Calculated properties

trigonal MoSeTe [P3m1], ε_biax = +0.75% in the (0001) plane
functional: r²SCAN+rVV10
calculated E_g: 0.47 eV

Ba2SnTiO6 [P4/mmm], +4.5% shear strain between [100] and [001]
functional: optB88-vdW
calculated E_g: 1.95 eV

WMoO6 [P4/mmm], at 7.5 GPa
functional: revTPSS
calculated E_g: 0.00 eV

GaIn2BN4 [Cm], at 2 GPa
functional: HSE06@PBE
calculated E_g: 1.34 eV